Calculations on the (110) surface plane of cubic vanadium rhodium antimonide (VRhSb) in F-43m (film 6.4 angstroms in thickness) with HSE yield a work function of 4.46 eV.
With HISS, we obtain for the (110) surface of Mg3ZrAu2 in Pmc21 (4.0 Å film) a work function of 3.66 eV.
Calculations on the (10-10) surface of Sc2Fe3Al in P63/mmc (12.9 Å film) with GGA-PBEsol yield a work function of 3.52 eV.
Calculations on the (100) surface plane of tetragonal lanthanum tantalum germanide (LaTaGe) in P4/nmm (film 6.1 angstroms in thickness) with BEEF-vdW yield a work function of 3.54 eV.
Calculations on the (11-20) surface plane of hexagonal PtPd5 intermetallic in P-6m2 (film 8.2 angstroms in thickness) with HSE yield a work function of 4.88 eV.
Calculations on the (110) surface of Ag2Cu3Al in P2/m (9.4 Å film) with r²SCAN+SOC yield a work function of 4.52 eV.
With r²SCAN, we obtain for the (100) surface plane of tetragonal RuNiCuAl2 intermetallic in I4mm (film 7.4 angstroms in thickness) a work function of 4.05 eV.
Calculations on the (001) surface plane of orthorhombic SrMg2Rh intermetallic in Cmcm (film 4.0 angstroms in thickness) with SOGGA (remark: doubtful) yield a work function of 3.33 eV.
With r²SCAN, we obtain for the (101) surface plane of tetragonal zirconium gold germanide (ZrAuGe2) in P4/nmm (film 14.4 angstroms in thickness) a work function of 4.92 eV.
Calculations on a (110)-cut slab of MgYPt2 intermetallic (about 7 Å thick, with indium in place of the outermost magnesium) with BEEF-vdW yield a work function of 4.10 eV.
With r²SCAN, we obtain for the (10-10) surface of ScAu5 in P-62m (17.3 Å film) a work function of 4.66 eV.
With WC, we obtain for the (110) surface plane of tetragonal AuCu2 intermetallic in I4/mmm (film 10.8 angstroms in thickness) a work function of 5.10 eV.
With GGA-PBEsol, we obtain for the (110) surface plane of tetragonal WRu3Al2 intermetallic in P4/mmm (film 8.5 angstroms in thickness) a work function of 4.91 eV.
With HSE, we obtain for a (110)-cut slab of Ru3Ir2NiAl2 intermetallic (thickness t ≈ 8 Å (ordered-cell indices)) a work function of 5.08 eV.
With r²SCAN, we obtain for the (001) surface of LaPdSn2 in Cmcm (6.9 Å film) a work function of 4.00 eV.
Calculations on the (100) surface plane of tetragonal yttrium titanium germanide (YTiGe) in I4/mmm (film 8.0 angstroms in thickness) with GGA-PBEsol yield a work function of 3.55 eV.
Calculations on the (10-10) surface of PdNi2Au3Sn6 in P-3m1 (7.1 Å film) with HSE yield a work function of 4.19 eV.
Calculations on the (001) surface of Ta5Mo2 in I4/mmm (11.4 Å film) with GGA-PBEsol yield a work function of 4.16 eV.
Calculations on the (110) surface plane of tetragonal Ca5Mg intermetallic in P4/mmm (film 11.1 angstroms in thickness) with HSE yield a work function of 2.89 eV.
With optPBE-vdW, we obtain for the (110) surface of Ru2Pt2NiAl5 in P4/mmm (8.6 Å film) a work function of 4.98 eV.
With r²SCAN+D3(BJ), we obtain for a two-dimensional structure of monoclinic titanium vanadium selenide (Ti2VSe6) in C2/m (1-layer slab) a work function of 5.76 eV.
Calculations on the (110) surface plane of tetragonal Zr3ZnIn2 intermetallic in P4/mmm (film 8.7 angstroms in thickness) with HISS yield a work function of 4.00 eV.
Calculations on the (110) surface of Ir3PtGa4 in P4/mmm (6.2 Å film) with GGA-PBEsol yield a work function of 4.96 eV.
Calculations on the (001) surface plane of orthorhombic titanium palladium phosphide (TiPdP) in Pnma (film 3.6 angstroms in thickness) with GGA-PBEsol yield a work function of 3.47 eV.